DFT results

Zinc-site gold (AuZn) in IGZO in R3m (orientationally averaged, ordered configuration, 1×10²⁰ cm⁻³ defects in the +1 charge state, without scattering by free carriers) was studied in r2SCAN + T-matrix and Boltzmann transport (remark: this method missed its lab check on dopants that give free carriers; the defect's scattering is probably a little low; the real, disordered material conducts heat much less well), where its phonon thermal conductivity at room temperature with defect-induced force-constant changes but no mass difference equals 20.6 W m-1 K-1.